DFT results

Compound & Space group & System & Theory & Remark & E_f [eV] \\
\hline
TiMoPd6 & Pmm2 & neutral V_Ti defect, 32-atom cell, from the pure elements & PET-OMat-S (machine-learned potential) & - & 3.5 \\
Sr2Ti2O5 & P4/mmm & neutral V_Sr defect (8-fold site), 36-atom cell, from the pure elements & DFT-r2SCAN & - & 3.5 \\
In2Al2AsSb3 & P1 & neutral As_i defect, 32-atom cell, from the pure elements & r2SCAN+D4 & doubtful: it includes the strain energy of another functional's geometry & 1.8 \\
Ca3Y3AgS8 & R-3m & neutral Ag-on-Y antisite, 30-atom cell, from the pure elements & SCAN+rVV10 & doubtful: it includes the strain energy of another functional's geometry & 5.7 \\
TaTi2SnS8 & C2/m & neutral S vacancy (site 2 of 4), 24-atom cell, from the pure elements & r2SCAN+D3(BJ) & - & 3.0 \\
LiCu3MnSe4 & P-43m & neutral V_Cu defect, 36-atom cell, from the pure elements & PET-OMat-S (machine-learned potential) & - & 0.7 \\
YHBr2 & R3m & neutral H vacancy, 28-atom cell, from the pure elements & rVV10 & - & 1.1 \\
Ta4V2C3 & P3m1 & neutral O_i defect, 36-atom cell, from the pure elements & mBEEF & doubtful: it includes the strain energy of another functional's geometry & -2.2 \\
Ir4Pt5 & I4/mmm & neutral V_Pt defect (next to 6 Ir and 6 Pt), 27-atom cell, Ir-rich & DFT-r2SCAN & - & 0.9 \\
Ca2Pd4Ga3Sb & P-4m2 & neutral Ca_Pd defect (site 1 of 3), 30-atom cell, from the pure elements & DFT-PBEsol & - & 1.8 \\
Ti6Ru7Al16 & Fm-3m & neutral V_Ti defect, 29-atom cell, from the pure elements & DFT-r2SCAN & - & 1.7 \\
MoPd5 & Cmmm & neutral V_Mo defect, 36-atom cell, Mo-rich & DFT-HSE06 & doubtful: it includes the strain energy of another functional's geometry & 0.9 \\
CdZn4S5 & Cm & neutral S vacancy (site 2 of 5), 30-atom cell, from the pure elements & PET-OMat-S (machine-learned potential) & - & 3.0 \\
Mg3Ir2PtIn3 & P-62m & neutral Pt-on-Ir antisite, 27-atom cell, from the pure elements & OFR2 & doubtful: it includes the strain energy of another functional's geometry & -0.8 \\
YSc4 & C2/m & neutral V_Sc defect, 30-atom cell, Y-rich & DFT-r2SCAN & - & 1.7 \\
MgIr2In & P4/mmm & neutral Ir-on-Mg antisite, 32-atom cell, from the pure elements & DFT-HSE06 & doubtful: it includes the strain energy of another functional's geometry & 2.3 \\
NbMoNi2Al4 & P-4m2 & neutral V_Mo defect, 32-atom cell, from the pure elements & r2SCAN+SOC & - & 0.8 \\
Li7AuN2 & Cmmm & neutral V_Au defect, 40-atom cell, from the pure elements & DFT-PBEsol & - & 0.7 \\
ZrCd3 & Pm-3m & neutral V_Cd defect, 32-atom cell, Cd-rich & GAM & doubtful: it includes the strain energy of another functional's geometry & 2.3 \\
Ca3Ag8Ga & Cm & neutral Ga_Ca defect (next to 12 Ag and 4 Ca), 36-atom cell, from the pure elements & r2SCAN+SOC & doubtful: it includes the strain energy of another functional's geometry & 0.9 \\
InAl4P5 & I-4m2 & neutral Al_In defect, 50-atom cell, from the pure elements & PET-OMat-S (machine-learned potential) & - & -0.9 \\
CaLaAgSe3 & Cmcm & neutral Ag_La defect, 36-atom cell, from the pure elements & DFT-HSE06 & doubtful: it includes the strain energy of another functional's geometry & 7.1 \\
Ca2HfZrSb4 & P2/m & neutral Sb_Hf defect, 32-atom cell, from the pure elements & DFT-HSE06 & doubtful: it includes the strain energy of another functional's geometry & 2.4 \\
MgY2Ni & P4/mmm & neutral Mg interstitial, 32-atom cell, from the pure elements & PET-OMat-S (machine-learned potential) & - & 1.1 \\